compound & space group & case & method & remark & result & measured \\
\hline
ScNaTe$_2$ & I4/mcm, #140 & - & MACE-MPA-0 (machine-learned potential) & - & minimum optical phonon frequency ω$_{min}$ at the Γ point (imaginary modes negative) 28.25 cm⁻¹ & - \\
Al$_2$Sc$_3$N$_5$ & Immm, #71 & - & MACE-MPA-0 (machine-learned potential) & - & minimum optical phonon frequency ω$_{min}$ at the Γ point (imaginary modes negative) -72.32 cm⁻¹ & - \\
Cd$_2$STe & P3m1, #156 & - & PBE+D4 & - & minimum optical phonon frequency ω$_{min}$ at the Γ point (imaginary modes negative) 26.13 cm⁻¹ & - \\
CaMg$_4$O$_5$ & Immm, #71 & - & DFT (PBE) & doubtful & minimum optical phonon frequency ω$_{min}$ at the Γ point (imaginary modes negative) -83.46 cm⁻¹ & - \\
Al$_2$Ga$_4$N$_3$Sb$_3$ & Cm, #8 & - & PET-MAD-S 1.6 (machine-learned potential) & - & minimum optical phonon frequency ω$_{min}$ at the Γ point (imaginary modes negative) -51.13 cm⁻¹ & - \\
Mg4As2Te & P-6m2 & - & DFT (PBEsol) & - & minimum optical phonon frequency ω$_{min}$ at the Γ point (imaginary modes negative) -128.1 cm⁻¹ & - \\
MoSeTe & R3m, #160 & +2.25% [1$\bar{1}$00]/[11$\bar{2}$0] shear strain & PET-OMat-S+D3(BJ) (machine-learned potential) & - & minimum optical phonon frequency ω$_{min}$ at the Γ point (imaginary modes negative) 137.4 cm⁻¹ & - \\
Cd$_4$Te$_3$Se & P$\bar{4}$3m, #215 & (111) in-plane biaxial strain of +3% & PET-OMAD-S (machine-learned potential) & - & minimum optical phonon frequency ω$_{min}$ at the Γ point (imaginary modes negative) 38.20 cm⁻¹ & - \\
MgBrI & P3m1, #156 & -0.8% uniaxial strain parallel to [11$\bar{2}$0] & PET-MAD-S 1.6+D3(BJ) (machine-learned potential) & - & minimum optical phonon frequency ω$_{min}$ at the Γ point (imaginary modes negative) 80.64 cm⁻¹ & - \\
orthorhombic barium metatitanate & - & (100) in-plane biaxial strain of +1.2% & revPBE & - & minimum optical phonon frequency ω$_{min}$ at the Γ point (imaginary modes negative) 126.4 cm⁻¹ & - \\
MnAgKS$_2$ & I$\bar{4}$m2, #119 & - & PET-OMat-S (machine-learned potential) & not the ground state & minimum optical phonon frequency ω$_{min}$ at the Γ point (imaginary modes negative) 49.70 cm⁻¹ & - \\
beta-SnSe & Cmcm & +2% biaxial strain in the (010) plane, other dimensions held & rev-vdW-DF2 & - & minimum optical phonon frequency ω$_{min}$ at the Γ point (imaginary modes negative) -62.51 cm⁻¹ & - \\
Lu2AgTl & Fm-3m & at 6 GPa & r2SCAN meta-GGA & doubtful: the pseudopotential, basis or grid may have caused an error & minimum optical phonon frequency ω$_{min}$ at the Γ point (imaginary modes negative) 77.91 cm⁻¹ & - \\
β-tridymite silicon(IV) oxide & P6$_3$/mmc, #194 & -0.8% uniaxial strain parallel to [0001] & RPBE & - & minimum optical phonon frequency ω$_{min}$ at the Γ point (imaginary modes negative) -120.7 cm⁻¹ & - \\
hafnium(IV) silicate (HfSiO$_4$) & Cmmm, #65 & (001) in-plane biaxial strain of -1% & PET-OMAD-S (machine-learned potential) & - & minimum optical phonon frequency ω$_{min}$ at the Γ point (imaginary modes negative) 127.9 cm⁻¹ & - \\
fluorite-type magnesium difluoride & - & - & DFT (PBEsol) & - & minimum optical phonon frequency ω$_{min}$ at the Γ point (imaginary modes negative) 252.8 cm⁻¹; relative permittivity ε$_r$ (electronic contribution, averaged over directions) 2.164; static refractive index n(0) averaged over directions 1.471; n$_e$ − n$_o$ 0.000 & MgF2 (P42/mnm): refractive index = 1.378 (at 1000 nm, Kodak Irtran 1), size of the birefringence = 0.012 (single crystal, green light, optically positive); MgF2 (rutile, P42/mnm): electronic permittivity = 1.9 \\